Calculated properties

Calculations on Ti6AlInC2 in Pmma (-1.5% biaxial strain in the (100) plane) with GGA-PBEsol yield a distance from aluminum to the furthest atom in its first coordination sphere of 2.977 Å and a lattice strain Δd/d_0 of the (100) planes of 1.009 %.
Calculations on AlBN2 in Cm ((001) biaxial strain, ε = -0.5%) with GGA-PBE yield a distance from aluminum to the furthest atom in its first coordination sphere of 2.122 Å and a lattice strain Δd/d_0 of the (001) planes of 0.145 %.
With r²SCAN, we obtain for YSc2AlN4 in Cm ((100) biaxial strain, ε = +0.75%) a distance from aluminum to the furthest atom in its first coordination sphere of 2.176 Å and a lattice strain Δd/d_0 of the (100) planes of -0.296 %.
With GGA-PBEsol, we obtain for Ga2Al2N3As in Pm (+2% uniaxial strain along [100]) a distance from aluminum to the furthest atom in its first coordination sphere of 2.001 Å and a mean transverse strain ε_trans of -0.433 %.
Calculations on Al2B3N3P2 in Cm (at 10 GPa) with r²SCAN yield a distance from aluminum to the furthest atom in its first coordination sphere of 1.874 Å and a (V − V_0)/V_0 of -4.622 %.
With GGA-PBE, we obtain for Sc5AlN6 in C2/m ((001) biaxial strain, ε = +2%) a distance from aluminum to the furthest atom in its first coordination sphere of 2.219 Å and a lattice strain Δd/d_0 of the (001) planes of -0.811 %.
With GGA-PBE, we obtain for PtNiCu2Al4 in Pmmm ((001) biaxial strain, ε = -2%) a distance from aluminum to the furthest atom in its first coordination sphere of 3.255 Å and a lattice strain Δd/d_0 of the (001) planes of 2.979 %.
Calculations on W3Al in Immm (ε_[001] = +2.4%, uniaxial) with GGA-PBE yield a distance from aluminum to the furthest atom in its first coordination sphere of 3.166 Å and a mean transverse strain ε_trans of -0.726 %.
With GGA-PBEsol, we obtain for Al2Ga2SiO8 in C2/m (+0.8% uniaxial strain along [100]) a distance from aluminum to the furthest atom in its first coordination sphere of 2.004 Å and a mean transverse strain ε_trans of -0.194 %.
Calculations on Al2TaNbO8 in Cm ((001) biaxial strain, ε = -0.75%) with GGA-PBE yield a distance from aluminum to the furthest atom in its first coordination sphere of 2.023 Å and a lattice strain Δd/d_0 of the (001) planes of 0.468 %.
Calculations on AlB4N5 in Cm (pressure: 8 GPa) with rev-vdW-DF2 yield a distance from aluminum to the furthest atom in its first coordination sphere of 1.827 Å and a (V − V_0)/V_0 of -11.16 %.
With GGA-PBE, we obtain for Al4P2AsSb in Pmm2 a distance from aluminum to the furthest atom in its first coordination sphere of 2.639 Å.
Calculations on Sb2RuAlO6 in C2/m (pressure: 6 GPa) with GGA-PBEsol yield a distance from aluminum to the furthest atom in its first coordination sphere of 1.937 Å and a (V − V_0)/V_0 of -3.783 %.
With r²SCAN, we obtain for In3AlP4 in Cm (ε_[001] = -1.6%, uniaxial) a distance from aluminum to the furthest atom in its first coordination sphere of 2.422 Å and a mean transverse strain ε_trans of 0.434 %.
Calculations on InGa2AlO6 in Cm (+0.8% biaxial strain in the (001) plane) with GGA-PBEsol yield a distance from aluminum to the furthest atom in its first coordination sphere of 1.817 Å and a lattice strain Δd/d_0 of the (001) planes of -0.487 %.
With GGA-PBE, we obtain for NiAl7 in Cmmm (-1% uniaxial strain along [100]) a distance from aluminum to the furthest atom in its first coordination sphere of 3.127 Å and a mean transverse strain ε_trans of 0.310 %.
Calculations on Sc2GaAl3N6 in Cm (ε_[001] = +2%, uniaxial) with GGA-PBEsol yield a distance from aluminum to the furthest atom in its first coordination sphere of 1.987 Å and a mean transverse strain ε_trans of -0.576 %.
With PBE+D3(BJ), we obtain for AlB3N4 in Pmm2 (pressure: 2 GPa) a distance from aluminum to the furthest atom in its first coordination sphere of 1.696 Å and a (V − V_0)/V_0 of -5.068 %.
Calculations on Al4P3As in Pm (-0.75% biaxial strain in the (100) plane) with GGA-PBEsol yield a distance from aluminum to the furthest atom in its first coordination sphere of 2.441 Å and a lattice strain Δd/d_0 of the (100) planes of 0.539 %.
With GGA-PBEsol, we obtain for Co2NiAgAl4 in Pmmm (-0.5% uniaxial strain along [100]) a distance from aluminum to the furthest atom in its first coordination sphere of 3.043 Å and a mean transverse strain ε_trans of 0.197 %.
Calculations on Ga6AlP2As5 in Cm (ε_[100] = -0.5%, uniaxial) with GGA-PBE yield a distance from aluminum to the furthest atom in its first coordination sphere of 2.476 Å and a mean transverse strain ε_trans of 0.145 %.
Calculations on Sc2Mo4Al3C3 in Cmcm ((001) biaxial strain, ε = -1.6%) with GGA-PBE yield a distance from aluminum to the furthest atom in its first coordination sphere of 2.806 Å and a lattice strain Δd/d_0 of the (001) planes of 1.113 %.
With GGA-PBEsol, we obtain for TaNbAl6 in C2/m ((001) biaxial strain, ε = +3.6%) a distance from aluminum to the furthest atom in its first coordination sphere of 2.967 Å and a lattice strain Δd/d_0 of the (001) planes of -1.892 %.
Calculations on BaIn2Al2 in Imm2 ((001) biaxial strain, ε = +1.2%) with GGA-PBEsol yield a distance from aluminum to the furthest atom in its first coordination sphere of 2.882 Å and a lattice strain Δd/d_0 of the (001) planes of -0.851 %.
With r²SCAN, we obtain for In3Ga2Al3P8 in Cm (+0.75% biaxial strain in the (001) plane) a distance from aluminum to the furthest atom in its first coordination sphere of 2.428 Å and a lattice strain Δd/d_0 of the (001) planes of -0.433 %.
Calculations on Al6Ga2P7N in Cm (+4.5% [001]/[010] shear strain) with GGA-PBE (remark: doubtful: the result may have an error that comes from the set-up or the analysis) yield a distance from aluminum to the furthest atom in its first coordination sphere of 2.367 Å.
With GGA-PBE, we obtain for Cu3Al5 in Pm ((001) biaxial strain, ε = -2.4%) a distance from aluminum to the furthest atom in its first coordination sphere of 3.045 Å and a lattice strain Δd/d_0 of the (001) planes of 2.872 %.
Calculations on θ-Al2O3 in C2/m (+1.2% uniaxial strain along [001]) with GGA-PBEsol yield a distance from aluminum to the furthest atom in its first coordination sphere of 2.004 Å and a mean transverse strain ε_trans of -0.401 %.
With GGA-PBEsol, we obtain for AlCu in P2_1/m ((010) biaxial strain, ε = -2%) a distance from aluminum to the furthest atom in its first coordination sphere of 2.905 Å and a lattice strain Δd/d_0 of the (010) planes of 1.531 %.
Calculations on Al8Te2Se3S3 in Cm ((100) biaxial strain, ε = -0.75%) with r²SCAN+D3(BJ) yield a distance from aluminum to the furthest atom in its first coordination sphere of 2.615 Å and a lattice strain Δd/d_0 of the (100) planes of 0.506 %.
With GGA-PBE, we obtain for Ga5AlN6 in Cm ((100) biaxial strain, ε = +3%) a distance from aluminum to the furthest atom in its first coordination sphere of 1.957 Å and a lattice strain Δd/d_0 of the (100) planes of -1.643 %.
Calculations on Ca3Al2N4 in C2/c (ε_[001] = -1%, uniaxial) with GGA-PBE yield a distance from aluminum to the furthest atom in its first coordination sphere of 1.984 Å and a mean transverse strain ε_trans of 0.254 %.